| Formula | Symmetry | Case | Functional | Remark | Result |
|---|---|---|---|---|---|
| MgMnNi4Au2N2 | I4/mmm | -2% biaxial strain in the (100) plane | LDA | not the ground state | net magnetic moment μ 0.3 μB per atom |
| ordered Cs₂CdSe₀.₅S₁.₅ | Cm, #8 | - | PBEsol | - | isotropic shear modulus μ (Hill approximation) 6.77 GPa; Hill Young's modulus EH 18.36 GPa; largest normal-mode wavenumber at the simulation cell's Brillouin-zone center 267.6 1/cm; alloy formation enthalpy from the Ibam parent compounds Cs₂CdS₂ and Cs₂CdSe₂ 1.659 meV per atom; VRH Poisson's ratio 0.355; polycrystalline longitudinal sound velocity 2.600 km s⁻¹ |
| V2TiWS8 | Pmm2 | - | r2SCAN+D3(BJ) | - | ΔHf -1.1 eV per atom |
| ordered InSbTe₀.₅S₁.₅Se | Pm, #6 | - | rVV10 | - | ΔHf -0.3 eV per atom |